First-principles data

Mo(321) surface reaction step MoCl4(s) + BH2(s) → MoCl3(s) + BH2Cl(s), with (s) denoting an adsorbed surface species by harmonic transition-state theory on RPBE//rev-vdW-DF2 (remark: the barrier may be too low, as DFT didn't follow the whole path; a much lower path may exist; only an estimate, as no saddle converged; a reactant or product has no intact minimum) => log10 of the forward reaction rate per site in s⁻¹ at unit coverages and 200 °C -6.5, log10 of the forward reaction rate per site in s⁻¹ at unit coverages and 300 °C -3.2, log10 of the forward reaction rate per site in s⁻¹ at unit coverages and 400 °C -0.9
reaction Si2H6* → SiH3SiH2* + H* on Si-terminated CoSi2(111) precovered with 5.4 SiCl per nm², 1.12 nm² cell by r²SCAN+rVV10//rev-vdW-DF2 (remark: not checked against measurements) => reaction energy with each species adsorbed separately -1.00 eV
Si0.5Ge0.5(100)-(2×1), with one Cl on each dimer atom, etch step (*Ge)(*Si)SiCl2 + Cl(g) → (*Si)SiCl3 + *Ge• (Cl• breaking the Si-Ge back bond, from the Si side; once the site has reacted with 1 Cl2), 1.22 nm² cell by HSE06-D3(BJ)//r²SCAN+rVV10 with a ωB97M-V cluster correction (remark: not checked against measurements; includes the strain of a crowded layer; one random arrangement of the alloy; without the halogen atom's spin-orbit coupling) => E_ads before reaction (negative = bound) -0.24 eV
rutile (titanium dioxide), F_O defect, charge +1, atom: Ti with 5 O at 1.84 to 1.94 Å and 1 F at 2.11 Å, 2.1 Å from the defect by HSE06 ΔSCF on r²SCAN geometries (remark: such values missed their lab check, which had only other elements) => Ti 2p core-level shift relative to the perfect crystal -0.06 eV